Computed values

| Compound | Space group | Functional | Lattice parameter a [Å] | c-axis length [Å] |
|---|---|---|---|---|
| Sn4S4Se3Te | P3m1 | PBE+D3(BJ) | 3.772 | 23.96 |